Calculated properties

compound  case  method  remark  reaction energy per added molecule (on going from 3.11 to 4.66 per nm², negative if favourable) [eV]
hydroxylated rutile SnO2(110), with 4.7 terminal OH and 4.7 bridging OH per nm²  ordered monolayer of the silanetriol C8H20O3Si (O-H* + R-Si(OH)3 → O-Si(OH)2R* + H2O, R = octyl)  r2SCAN+rVV10 on rev-vdW-DF2 geometries  not checked against measurements; sensitive to the slab's thickness; the silanes aren't cross-linked; a small difference, which magnifies errors  -0.4